{"compound": "rutile-type ruthenium oxide", "system": "N(O) center, with 6.25% nitrogen", "method": "DFT-PBEsol", "N(E) within ~0.4 eV of E_F [states/eV per atom]": 0.670}